DFT results

According to ωB97M-V/SMD//B3LYP-D4, the intermediate in the aqueous cleavage of the Si-N bond of Si(NHSiH3)2(OH)-NHSiH3 (a cluster model of silicon nitride) by HCl (3 further explicit waters, etchant at 1 mol/L, its parts already together, associative path; at this point: adduct) has a Wiberg bond index (WBI) for the Si-N bond to the departing group of 0.48, an IAO charge on the central Si atom of 1.67 e, a net atomic charge of the leaving N from IAO population analysis of -0.94 e and a Wiberg bond order of the new Si–Cl bond of 0.40.

According to ωB97M-V/SMD//B3LYP-D4, the third saddle point on the path by which HCl cleaves the Si–N bond of the silicon nitride model compound Si(NH2)2(OH)-NHSiH3 in water (3 further explicit waters, etchant at 1 mol/L, its parts already together, associative path; at this point: Si-Cl forms) has a Wiberg bond index (WBI) for the Si-N bond to the departing group of 0.41, an IAO charge on the central Si atom of 1.71 e, a net atomic charge of the leaving N from IAO population analysis of -0.93 e and a Wiberg bond index of the forming Si–Cl bond of 0.26.

According to ωB97M-V/SMD//B3LYP-D4, the fourth transition state in the aqueous cleavage of the Si-N bond of Si(NH2)3-NHSi(OH)3 (a cluster model of silicon nitride) by acid hydrolysis with H3O⁺ (3 further explicit waters, etchant at 1 mol/L, associative path; at this point: 3 H transfers) has a Wiberg bond index (WBI) for the Si-N bond to the departing group of 0.67, an IAO charge on the central Si atom of 1.74 e and a net atomic charge of the leaving N from IAO population analysis of -1.17 e.

At the ωB97M-V/SMD//B3LYP-D4 level, the second transition state in the aqueous cleavage of the Si-N bond of Si(NHSiH3)2F-NHSiH3 (a cluster model of silicon nitride) by HF with acetic acid (3 further explicit waters, etchant at 1 mol/L, its parts already together, associative path; at this point: H transfer) shows a Wiberg bond index (WBI) for the Si-N bond to the departing group of 0.76, an IAO charge on the central Si atom of 1.82 e and a net atomic charge of the leaving N from IAO population analysis of -1.18 e.

At the ωB97M-V/SMD//B3LYP-D4 level, IM2 along the aqueous-phase pathway for Si–N bond breaking by the HF2⁻ anion in the Si(NH2)3-NHSi(OH)3 cluster model of silicon nitride (3 further explicit waters, etchant at 1 mol/L, associative path; at this point: adduct) shows a Wiberg bond index (WBI) for the Si-N bond to the departing group of 0.55, an IAO charge on the central Si atom of 1.78 e, a net atomic charge of the leaving N from IAO population analysis of -0.98 e and a Wiberg bond order of the new Si–F bond of 0.50.

According to ωB97M-V/SMD//B3LYP-D4, the eighth intermediate in the aqueous cleavage of the Si-N bond of Si(NH2)3-NHSi(OH)3 (a cluster model of silicon nitride) by water (helped by H3PO4) (3 further explicit waters, etchant at 1 mol/L, associative path; at this point: adduct) has a Wiberg bond index (WBI) for the Si-N bond to the departing group of 0.56, an IAO charge on the central Si atom of 1.76 e, a net atomic charge of the leaving N from IAO population analysis of -1.00 e and a Wiberg bond order of the new Si–O bond of 0.79.

According to ωB97M-V/SMD//B3LYP-D4, the first transition state in the aqueous cleavage of the Si-N bond of Si(OH)3-NH2 (a cluster model of silicon nitride) by two HF (3 further explicit waters, etchant at 1 mol/L, its parts already together, associative path; at this point: Si-F forms and H transfer) has a Wiberg bond index (WBI) for the Si-N bond to the departing group of 0.50, an IAO charge on the central Si atom of 1.91 e, a net atomic charge of the leaving N from IAO population analysis of -0.78 e and a Wiberg bond index of the forming Si–F bond of 0.18.

At the ωB97M-V/SMD//B3LYP-D4 level, the third intermediate in the aqueous cleavage of the Si-N bond of Si(NH2)2-NH in the ring Si(NH2)2NH(SiH2NH)2 (a cluster model of silicon nitride) by HF (3 further explicit waters, etchant at 1 mol/L, associative path; at this point: adduct) shows a Wiberg bond index (WBI) for the Si-N bond to the departing group of 0.74, an IAO charge on the central Si atom of 1.77 e, a net atomic charge of the leaving N from IAO population analysis of -1.19 e and a Wiberg bond order of the new Si–F bond of 0.48.

At the ωB97M-V/SMD//B3LYP-D4 level, the first intermediate in the aqueous cleavage of the Si-N bond of Si(NH2)2F-NHSiH3 (a cluster model of silicon nitride) by H2F3⁻ (3 further explicit waters, etchant at 1 mol/L, associative path; at this point: adduct) shows a Wiberg bond index (WBI) for the Si-N bond to the departing group of 0.79, an IAO charge on the central Si atom of 1.86 e and a net atomic charge of the leaving N from IAO population analysis of -1.18 e.

According to ωB97M-V/SMD//B3LYP-D4, the first transition state (TS1) along the pathway by which H3PO4 breaks the Si–N bond of Si(NH2)3-NHCH3 (a cluster representing SiCN) in water (3 further explicit waters, etchant at 1 mol/L, associative path; at this point: Si-O forms and H transfer) has a Wiberg bond index (WBI) for the Si-N bond to the departing group of 0.52, an IAO charge on the central Si atom of 1.75 e, a net atomic charge of the leaving N from IAO population analysis of -0.63 e and a Wiberg bond index of the forming Si–O bond of 0.10.

At the ωB97M-V/SMD//B3LYP-D4 level, TS2 for Si–N bond cleavage in Si(NH2)2(OH)–NHSiH3 (silicon nitride cluster model) by NH2O⁻ in water (3 further explicit waters, etchant at 1 mol/L, associative path; at this point: H transfer) shows a Wiberg bond index (WBI) for the Si-N bond to the departing group of 0.46, an IAO charge on the central Si atom of 1.73 e and a net atomic charge of the leaving N from IAO population analysis of -1.03 e.

At the ωB97M-V/SMD//B3LYP-D4 level, the second intermediate in the aqueous cleavage of the Si-N bond of SiH(NH2)2-NHSiH3 (a cluster model of hydrogen-rich nitride or polysilazane) by F⁻ (3 further explicit waters, etchant at 1 mol/L, associative path; at this point: adduct) shows a Wiberg bond index (WBI) for the Si-N bond to the departing group of 0.39, an IAO charge on the central Si atom of 1.56 e, a net atomic charge of the leaving N from IAO population analysis of -0.97 e and a Wiberg bond order of the new Si–F bond of 0.47.

At the ωB97M-V/SMD//B3LYP-D4 level, the fifth intermediate in the aqueous cleavage of the Si-N bond of Si(OSiH3)2(NH2)-NHSiH3 (a cluster model of silicon oxynitride) by water (helped by H3PO4) (3 further explicit waters, etchant at 1 mol/L, associative path; at this point: adduct) shows a Wiberg bond index (WBI) for the Si-N bond to the departing group of 0.44, an IAO charge on the central Si atom of 1.84 e and a net atomic charge of the leaving N from IAO population analysis of -0.93 e.

At the ωB97M-V/SMD//B3LYP-D4 level, the third transition state in the aqueous cleavage of the Si-N bond of SiF3-N(SiH3)2 (a cluster model of silicon nitride) by two HF (3 further explicit waters, etchant at 1 mol/L, its parts already together, associative path; at this point: Si-O forms) shows a Wiberg bond index (WBI) for the Si-N bond to the departing group of 0.46, an IAO charge on the central Si atom of 2.04 e, a net atomic charge of the leaving N from IAO population analysis of -1.11 e and a Wiberg bond index of the forming Si–O bond of 0.05.

At the ωB97M-V/SMD//B3LYP-D4 level, the first intermediate in the aqueous cleavage of the Si-N bond of Si(NHSiH3)2(OH)-NHSiH3 (a cluster model of silicon nitride) by F⁻ (3 further explicit waters, etchant at 1 mol/L, associative path; at this point: adduct) shows a Wiberg bond index (WBI) for the Si-N bond to the departing group of 0.73, an IAO charge on the central Si atom of 1.76 e, a net atomic charge of the leaving N from IAO population analysis of -1.18 e and a Wiberg bond order of the new Si–F bond of 0.39.

According to ωB97M-V/SMD//B3LYP-D4, the fourth intermediate in the aqueous cleavage of the Si-N bond of Si(NH2)2F-NHSiH3 (a cluster model of silicon nitride) by water (helped by H2SO4) (3 further explicit waters, etchant at 1 mol/L, its parts already together, associative path; at this point: adduct) has a Wiberg bond index (WBI) for the Si-N bond to the departing group of 0.68, an IAO charge on the central Si atom of 1.79 e and a net atomic charge of the leaving N from IAO population analysis of -1.19 e.

At the ωB97M-V/SMD//B3LYP-D4 level, the first transition state in the aqueous cleavage of the Si-N bond of Si(NH2)2(OH)-NHSiH3 (a cluster model of silicon nitride) by acid hydrolysis with H3O⁺ (no further explicit waters, etchant at 1 mol/L, associative path; at this point: Si-O forms and H transfer) shows a Wiberg bond index (WBI) for the Si-N bond to the departing group of 0.83, an IAO charge on the central Si atom of 1.81 e, a net atomic charge of the leaving N from IAO population analysis of -1.18 e and a Wiberg bond index of the forming Si–O bond of 0.37.

According to ωB97M-V/SMD//B3LYP-D4, the first intermediate in the H3PO4-assisted hydrolysis of the Si-N bond of the silicon nitride cluster model Si(NH2)2F-NHSiH3 in aqueous solution (3 further explicit waters, etchant at 1 mol/L, associative path; at this point: adduct) has a Wiberg bond index (WBI) for the Si-N bond to the departing group of 0.77, an IAO charge on the central Si atom of 1.81 e, a net atomic charge of the leaving N from IAO population analysis of -1.17 e and a Wiberg bond order of the new Si–O bond of 0.50.

According to ωB97M-V/SMD//B3LYP-D4, the second transition state in the aqueous cleavage of the Si-N bond of Si(OH)3-N(SiH3)2 (a cluster model of silicon nitride) by OH⁻ with N(CH3)4⁺ (3 further explicit waters, etchant at 1 mol/L, its parts already together, associative path; at this point: Si-N breaks and H transfer) has a Wiberg bond index (WBI) for the Si-N bond to the departing group of 0.27, an IAO charge on the central Si atom of 1.86 e and a net atomic charge of the leaving N from IAO population analysis of -1.37 e.

According to ωB97M-V/SMD//B3LYP-D4, the third transition state in the aqueous cleavage of the Si-N bond of Si(NH2)2F-NHSiH3 (a cluster model of silicon nitride) by F⁻ (6 further explicit waters, etchant at 1 mol/L, associative path; at this point: H transfer) has a Wiberg bond index (WBI) for the Si-N bond to the departing group of 0.69, an IAO charge on the central Si atom of 1.79 e and a net atomic charge of the leaving N from IAO population analysis of -1.16 e.

At the ωB97M-V/SMD//B3LYP-D4 level, the second transition state in the aqueous cleavage of the Si-N bond of Si(OSiH3)2(OH)-NHSiH3 (a cluster model of silicon oxynitride) by OH⁻ (3 further explicit waters, etchant at 1 mol/L, associative path; at this point: H transfer) shows a Wiberg bond index (WBI) for the Si-N bond to the departing group of 0.49, an IAO charge on the central Si atom of 1.82 e and a net atomic charge of the leaving N from IAO population analysis of -1.05 e.

At the ωB97M-V/SMD//B3LYP-D4 level, the third transition state in the aqueous cleavage of the Si-N bond of SiF3-NH2 (a cluster model of silicon nitride) by HF (3 further explicit waters, etchant at 1 mol/L, associative path; at this point: Si-O forms) shows a Wiberg bond index (WBI) for the Si-N bond to the departing group of 0.48, an IAO charge on the central Si atom of 2.06 e, a net atomic charge of the leaving N from IAO population analysis of -0.78 e and a Wiberg bond index of the forming Si–O bond of 0.04.

According to ωB97M-V/SMD//B3LYP-D4, the second transition state in the aqueous cleavage of the Si-N bond of Si(OH)3-N(SiH3)2 (a cluster model of silicon nitride) by water (3 further explicit waters, in pure water, associative path; at this point: H transfer) has a Wiberg bond index (WBI) for the Si-N bond to the departing group of 0.55, an IAO charge on the central Si atom of 1.83 e and a net atomic charge of the leaving N from IAO population analysis of -1.23 e.

According to ωB97M-V/SMD//B3LYP-D4, the first transition state in the aqueous cleavage of the Si-N bond of Si(NH2)2(OH)-NH2 (a cluster model of silicon nitride) by F⁻ (3 further explicit waters, etchant at 1 mol/L, associative path; at this point: Si-F forms) has a Wiberg bond index (WBI) for the Si-N bond to the departing group of 0.72, an IAO charge on the central Si atom of 1.78 e, a net atomic charge of the leaving N from IAO population analysis of -1.01 e and a Wiberg bond index of the forming Si–F bond of 0.18.

According to ωB97M-V/SMD//B3LYP-D4, the second transition state in the aqueous cleavage of the Si-N bond of SiF3-NHSiH3 (a cluster model of silicon nitride) by water (helped by acetic acid) (3 further explicit waters, etchant at 1 mol/L, associative path; at this point: H transfer) has a Wiberg bond index (WBI) for the Si-N bond to the departing group of 0.79, an IAO charge on the central Si atom of 1.97 e and a net atomic charge of the leaving N from IAO population analysis of -1.20 e.

According to ωB97M-V/SMD//B3LYP-D4, the fourth intermediate in the aqueous cleavage of the Si-N bond of Si(NH2)3-NH2 (a cluster model of silicon nitride) by water (helped by H2PO4⁻) (3 further explicit waters, etchant at 1 mol/L, associative path; at this point: adduct) has a Wiberg bond index (WBI) for the Si-N bond to the departing group of 0.70, an IAO charge on the central Si atom of 1.70 e and a net atomic charge of the leaving N from IAO population analysis of -1.06 e.

At the ωB97M-V/SMD//B3LYP-D4 level, the third transition state in the aqueous cleavage of the Si-N bond of Si(NH2)3-NHSiH3 (a cluster model of silicon nitride) by acid hydrolysis with H3O⁺ (3 further explicit waters, etchant at 1 mol/L, associative path; at this point: Si-O forms) shows a Wiberg bond index (WBI) for the Si-N bond to the departing group of 0.73, an IAO charge on the central Si atom of 1.74 e, a net atomic charge of the leaving N from IAO population analysis of -1.20 e and a Wiberg bond index of the forming Si–O bond of 0.12.

According to ωB97M-V/SMD//B3LYP-D4, the second intermediate in the aqueous cleavage of the Si-N bond of Si(NH2)2(OH)-NHSiH3 (a cluster model of silicon nitride) by two HF (3 further explicit waters, etchant at 1 mol/L, its parts already together, associative path; at this point: adduct) has a Wiberg bond index (WBI) for the Si-N bond to the departing group of 0.80, an IAO charge on the central Si atom of 1.84 e, a net atomic charge of the leaving N from IAO population analysis of -1.18 e and a Wiberg bond order of the new Si–F bond of 0.49.

At the ωB97M-V/SMD//B3LYP-D4 level, the second transition state in the aqueous cleavage of the Si-N bond of Si(NH2)3-N(SiH3)2 (a cluster model of silicon nitride) by water (helped by NH4⁺) (3 further explicit waters, etchant at 1 mol/L, associative path; at this point: H transfer) shows a Wiberg bond index (WBI) for the Si-N bond to the departing group of 0.65, an IAO charge on the central Si atom of 1.72 e and a net atomic charge of the leaving N from IAO population analysis of -1.33 e.

At the ωB97M-V/SMD//B3LYP-D4 level, the first transition state in the aqueous cleavage of the Si-N bond of Si(NH2)3-NHSiF3 (a cluster model of silicon nitride) by HF with H3O⁺ (3 further explicit waters, etchant at 1 mol/L, its parts already together, associative path; at this point: Si-O forms and H transfer) shows a Wiberg bond index (WBI) for the Si-N bond to the departing group of 0.72, an IAO charge on the central Si atom of 1.77 e, a net atomic charge of the leaving N from IAO population analysis of -1.22 e and a Wiberg bond index of the forming Si–O bond of 0.15.

At the ωB97M-V/SMD//B3LYP-D4 level, the first intermediate in the H3PO4-assisted hydrolysis of the Si-N bond of the silicon nitride cluster model Si(NHSiH3)(NH2)2-NHSiH3 in aqueous solution (3 further explicit waters, etchant at 1 mol/L, associative path; at this point: adduct) shows a Wiberg bond index (WBI) for the Si-N bond to the departing group of 0.74, an IAO charge on the central Si atom of 1.72 e, a net atomic charge of the leaving N from IAO population analysis of -1.20 e and a Wiberg bond order of the new Si–O bond of 0.39.

At the ωB97M-V/SMD//B3LYP-D4 level, the TS2 structure on the Si–N cleavage pathway of Si(NH2)3-NHBH2 (a molecular model of SiBN) reacting with H3PO4 in water (3 further explicit waters, etchant at 1 mol/L, associative path; at this point: H transfer) shows a Wiberg bond index (WBI) for the Si-N bond to the departing group of 0.48, an IAO charge on the central Si atom of 1.76 e and a net atomic charge of the leaving N from IAO population analysis of -0.89 e.